Within r²SCAN, intermetallic Mg₂PdPt₄Zn₃ in Pmmm is found to have a ρ_ph(300 K) along the best-conducting direction (r2SCAN) of 2.93 μΩ·cm, a resistivity anisotropy ρ_max/ρ_min (r2SCAN) of 2.28, a phonon-limited resistivity at 77 K from the Ziman formula (r2SCAN) of 0.76 μΩ·cm, a phonon-limited (1/ρ)(dρ/dT) at room temperature from r2SCAN of 0.353 % per K, a Drude momentum relaxation time at room temperature calculated with r²SCAN of 29.0 fs and a plasma energy ħω_p (r2SCAN) of 6.47 eV.
Within r²SCAN, Li2PtH2 in Immm is found to have a ρ_ph(300 K) along the best-conducting direction (r2SCAN) of 2.66 μΩ·cm, a resistivity anisotropy ρ_max/ρ_min (r2SCAN) of 42.35, a phonon-limited resistivity at 77 K from the Ziman formula (r2SCAN) of 0.71 μΩ·cm, a phonon-limited (1/ρ)(dρ/dT) at room temperature from r2SCAN of 0.45 % per K, a Drude relaxation time at room temperature of 49.6 fs and a plasma energy ħω_p (r2SCAN) of 4.42 eV.
Within r²SCAN, LiPt2Zn in P4/mmm is found to have a ρ_ph(300 K) along the best-conducting direction (r2SCAN) of 4.14 μΩ·cm, a resistivity anisotropy ρ_max/ρ_min (r2SCAN) of 1, a phonon-limited resistivity at 77 K from the Ziman formula (r2SCAN) of 0.82 μΩ·cm, a phonon-limited (1/ρ)(dρ/dT) at room temperature from r2SCAN of 0.35 % per K, a Drude relaxation time at room temperature of 25.8 fs and a plasma energy ħω_p (r2SCAN) of 6.77 eV.
Within r²SCAN, Y₂PS in R3̄m is found to have a ρ_ph(300 K) along the best-conducting direction (r2SCAN) of 14.61 μΩ·cm, a resistivity anisotropy ρ_max/ρ_min (r2SCAN) of 1.12, a phonon-limited resistivity at 77 K from the Ziman formula (r2SCAN) of 1.91 μΩ·cm, a phonon-limited (1/ρ)(dρ/dT) at room temperature from r2SCAN of 0.378 % per K, a Drude momentum relaxation time at room temperature calculated with r²SCAN of 12.0 fs and a plasma energy ħω_p (r2SCAN) of 5.18 eV.
Within r²SCAN, La3SiBr3 in Pm-3m is found to have a ρ_ph(300 K) along the best-conducting direction (r2SCAN) of 42.03 μΩ·cm, a resistivity anisotropy ρ_max/ρ_min (r2SCAN) of 1, a phonon-limited resistivity at 77 K from the Ziman formula (r2SCAN) of 7.33 μΩ·cm, a phonon-limited (1/ρ)(dρ/dT) at room temperature from r2SCAN of 0.36 % per K, a Drude momentum relaxation time at room temperature calculated with r²SCAN of 10.7 fs and a plasma energy ħω_p (r2SCAN) of 3.29 eV.
intermetallic Zr₆ZnBi₂ in P6̄2m was studied in r²SCAN, where its ρ_ph(300 K) along the best-conducting direction (r2SCAN) equals 21.34 μΩ·cm.
Pd5Cu2In in P4/mmm was studied in r²SCAN, where its ρ_ph(300 K) along the best-conducting direction (r2SCAN) equals 6.57 μΩ·cm, its resistivity anisotropy ρ_max/ρ_min (r2SCAN) equals 1.02, its phonon-limited resistivity at 77 K from the Ziman formula (r2SCAN) equals 1.25 μΩ·cm, its phonon-limited (1/ρ)(dρ/dT) at room temperature from r2SCAN equals 0.351 % per K, its Drude relaxation time at room temperature equals 26.9 fs and its plasma energy ħω_p (r2SCAN) equals 5.22 eV.
NbP in P-6m2 was studied in r²SCAN, where its ρ_ph(300 K) along the best-conducting direction (r2SCAN) equals 14.54 μΩ·cm, its resistivity anisotropy ρ_max/ρ_min (r2SCAN) equals 2.2, its phonon-limited resistivity at 77 K from the Ziman formula (r2SCAN) equals 1.82 μΩ·cm, its phonon-limited (1/ρ)(dρ/dT) at room temperature from r2SCAN equals 0.42 % per K, its Drude momentum relaxation time at room temperature calculated with r²SCAN equals 44.5 fs and its plasma energy ħω_p (r2SCAN) equals 2.19 eV.
Within r²SCAN, NiBeAs in F-43m is found to have a ρ_ph(300 K) along the best-conducting direction (r2SCAN) of 18.20 μΩ·cm, a resistivity anisotropy ρ_max/ρ_min (r2SCAN) of 1, an electron-phonon resistivity at 77 K in the Ziman approximation of 2.75 μΩ·cm, a phonon-limited (1/ρ)(dρ/dT) at room temperature from r2SCAN of 0.38 % per K, a Drude momentum relaxation time at room temperature calculated with r²SCAN of 5.4 fs and a plasma energy ħω_p (r2SCAN) of 7.09 eV.
Within r²SCAN, LaRu2GeAs in I4mm is found to have a ρ_ph(300 K) along the best-conducting direction (r2SCAN) of 15.15 μΩ·cm, a resistivity anisotropy ρ_max/ρ_min (r2SCAN) of 3.01, a phonon-limited resistivity at 77 K from the Ziman formula (r2SCAN) of 4.61 μΩ·cm, a phonon-limited (1/ρ)(dρ/dT) at room temperature from r2SCAN of 0.359 % per K, a Drude relaxation time at room temperature of 11.8 fs and a plasma energy ħω_p (r2SCAN) of 3.90 eV.
Within r²SCAN, ThB₆ (thorium hexaboride) in Pm3̄m is found to have a ρ_ph(300 K) along the best-conducting direction (r2SCAN) of 6.67 μΩ·cm.
Within r²SCAN, the thorium germanide Th₂Ge in I4/mcm is found to have a ρ_ph(300 K) along the best-conducting direction (r2SCAN) of 16.79 μΩ·cm.
Within r²SCAN, the calcium cobalt boride CaCo₂B₂ in I4/mmm is found to have a ρ_ph(300 K) along the best-conducting direction (r2SCAN) of 19.48 μΩ·cm, a resistivity anisotropy ρ_max/ρ_min (r2SCAN) of 2.05, a phonon-limited resistivity at 77 K from the Ziman formula (r2SCAN) of 1.97 μΩ·cm, a phonon-limited (1/ρ)(dρ/dT) at room temperature from r2SCAN of 0.453 % per K, a Drude momentum relaxation time at room temperature calculated with r²SCAN of 52.5 fs and a plasma energy ħω_p (r2SCAN) of 1.99 eV.
Within r²SCAN, the potassium barium iridium antimonide KBaIr₄Sb₄ in Cmmm is found to have a ρ_ph(300 K) along the best-conducting direction (r2SCAN) of 57.39 μΩ·cm.
intermetallic HfTi₂Ru₃ in P4/mmm was studied in r²SCAN, where its ρ_ph(300 K) along the best-conducting direction (r2SCAN) equals 6.11 μΩ·cm, its resistivity anisotropy ρ_max/ρ_min (r2SCAN) equals 1.04, its phonon-limited resistivity at 77 K from the Ziman formula (r2SCAN) equals 0.66 μΩ·cm, its phonon-limited (1/ρ)(dρ/dT) at room temperature from r2SCAN equals 0.386 % per K, its Drude relaxation time at room temperature equals 41.0 fs and its plasma energy ħω_p (r2SCAN) equals 4.39 eV.
zinc-blende palladium monohydride was studied in r²SCAN, where its ρ_ph(300 K) along the best-conducting direction (r2SCAN) equals 6.93 μΩ·cm, its resistivity anisotropy ρ_max/ρ_min (r2SCAN) equals 1, its phonon-limited resistivity at 77 K from the Ziman formula (r2SCAN) equals 1.26 μΩ·cm, its phonon-limited TCR at room temperature equals 0.44 % per K, its Drude momentum relaxation time at room temperature calculated with r²SCAN equals 12.8 fs and its plasma energy ħω_p (r2SCAN) equals 7.41 eV.
the scandium cadmium oxide Sc₃CdO in Pm3̄m was studied in r²SCAN, where its ρ_ph(300 K) along the best-conducting direction (r2SCAN) equals 23.57 μΩ·cm, its resistivity anisotropy ρ_max/ρ_min (r2SCAN) equals 1, its electron-phonon resistivity at 77 K in the Ziman approximation equals 1.99 μΩ·cm, its phonon-limited (1/ρ)(dρ/dT) at room temperature from r2SCAN equals 0.41 % per K, its Drude momentum relaxation time at room temperature calculated with r²SCAN equals 24.7 fs and its plasma energy ħω_p (r2SCAN) equals 2.90 eV.
Within r²SCAN, intermetallic HfCu₂Be₃ in P6/mmm is found to have a ρ_ph(300 K) along the best-conducting direction (r2SCAN) of 9.61 μΩ·cm, a resistivity anisotropy ρ_max/ρ_min (r2SCAN) of 2.5, a phonon-limited resistivity at 77 K from the Ziman formula (r2SCAN) of 2.14 μΩ·cm, a phonon-limited TCR at room temperature of 0.406 % per K, a Drude momentum relaxation time at room temperature calculated with r²SCAN of 11.9 fs and a plasma energy ħω_p (r2SCAN) of 5.07 eV.
Within r²SCAN, intermetallic BaAl₄ in I4/mmm is found to have a ρ_ph(300 K) along the best-conducting direction (r2SCAN) of 18.42 μΩ·cm, a resistivity anisotropy ρ_max/ρ_min (r2SCAN) of 3.61, a phonon-limited resistivity at 77 K from the Ziman formula (r2SCAN) of 3.85 μΩ·cm, a phonon-limited (1/ρ)(dρ/dT) at room temperature from r2SCAN of 0.37 % per K, a Drude relaxation time at room temperature of 13.0 fs and a plasma energy ħω_p (r2SCAN) of 3.93 eV.
Within r²SCAN, C54 titanium disilicide is found to have a ρ_ph(300 K) along the best-conducting direction (r2SCAN) of 10.35 μΩ·cm, a resistivity anisotropy ρ_max/ρ_min (r2SCAN) of 1.13, an electron-phonon resistivity at 77 K in the Ziman approximation of 0.73 μΩ·cm, a phonon-limited (1/ρ)(dρ/dT) at room temperature from r2SCAN of 0.42 % per K, a Drude momentum relaxation time at room temperature calculated with r²SCAN of 15.5 fs and a plasma energy ħω_p (r2SCAN) of 5.32 eV. When it is measured, the plasma energy is 4.2 eV (optical).
KRhAs in P4/nmm was studied in r²SCAN, where its ρ_ph(300 K) along the best-conducting direction (r2SCAN) equals 27.72 μΩ·cm, its resistivity anisotropy ρ_max/ρ_min (r2SCAN) equals 13.53, its phonon-limited resistivity at 77 K from the Ziman formula (r2SCAN) equals 6.88 μΩ·cm, its phonon-limited (1/ρ)(dρ/dT) at room temperature from r2SCAN equals 0.357 % per K, its Drude momentum relaxation time at room temperature calculated with r²SCAN equals 14.5 fs and its plasma energy ħω_p (r2SCAN) equals 2.90 eV.
Within r²SCAN, intermetallic SrPt₂Cd₂ in I4/mmm is found to have a ρ_ph(300 K) along the best-conducting direction (r2SCAN) of 7.40 μΩ·cm, a resistivity anisotropy ρ_max/ρ_min (r2SCAN) of 2.16, a phonon-limited resistivity at 77 K from the Ziman formula (r2SCAN) of 2.47 μΩ·cm, a phonon-limited (1/ρ)(dρ/dT) at room temperature from r2SCAN of 0.343 % per K, a Drude relaxation time at room temperature of 16.5 fs and a plasma energy ħω_p (r2SCAN) of 5.08 eV.
r-TiAl₂ was studied in r²SCAN, where its ρ_ph(300 K) along the best-conducting direction (r2SCAN) equals 14.23 μΩ·cm, its resistivity anisotropy ρ_max/ρ_min (r2SCAN) equals 1.86, its phonon-limited resistivity at 77 K from the Ziman formula (r2SCAN) equals 1.33 μΩ·cm, its phonon-limited (1/ρ)(dρ/dT) at room temperature from r2SCAN equals 0.408 % per K, its Drude momentum relaxation time at room temperature calculated with r²SCAN equals 25.4 fs and its plasma energy ħω_p (r2SCAN) equals 3.39 eV.
intermetallic MgPd₂Ga in Fm3̄m was studied in r²SCAN, where its ρ_ph(300 K) along the best-conducting direction (r2SCAN) equals 9.34 μΩ·cm, its resistivity anisotropy ρ_max/ρ_min (r2SCAN) equals 1, its electron-phonon resistivity at 77 K in the Ziman approximation equals 1.95 μΩ·cm, its phonon-limited (1/ρ)(dρ/dT) at room temperature from r2SCAN equals 0.35 % per K, its Drude momentum relaxation time at room temperature calculated with r²SCAN equals 8.6 fs and its plasma energy ħω_p (r2SCAN) equals 7.80 eV.